Calculated properties

r²SCAN gives O12 Ru3 Sr4 [Pmn21] a mean atomic volume of 12.8 Å3/atom.
r²SCAN gives B2 ScPt [Pm-3m] a magnetic moment of 0.00 μB/atom.
phonons alone in r²SCAN, at 300 K gives Ba3 Nb2 S7 [I4/mmm] an electron MFP at 300 K (r²SCAN, incl. SOC correction if any) of 6.1 nm and an intrinsic (phonon-limited) resistivity ρe-ph at T = 300 K (r²SCAN plus SOC correction, if any) of 56.43 μΩ-cm.
r²SCAN+rVV10 predicts that Na1 O5 Si1 Ta1 [C2/c] has a calculated band-gap energy of 4.38 eV.